ωB97M-V//r²SCAN+rVV10 run on amorphous HfO2 with 6.7 OH/nm², inhibitor layer of pyridine (bound by pyridine → pyridine*), 1.19 nm² supercell (remark: r2SCAN+rVV10 missed its lab check on layers' densities and losses; one patch of a glass that a learned potential made; this layer may not form) finished: reaction energy per added molecule (from 0 to 0.8 per nm²) = -1.47 eV
ωB97M-V//r²SCAN+rVV10 run on amorphous SiO2 with 4.1 OH per nm², inhibitor layer of FC6H4NH2 (bound by FC6H4NH2 + OH* → C6H5NF* + H2O), 1.45 nm² cell (remark: r2SCAN+rVV10 missed its lab check on layers' densities and losses; one patch of a glass that a learned potential made; the full layer is unfavourable at 200 °C and 100 Pa; the slab has a lower form; this layer may not form) finished: reaction energy per added molecule (from 2.8 to 3.4 per nm²) = 0.19 eV, reaction energy per added molecule (from 3.4 to 4.1 per nm²) = 0.68 eV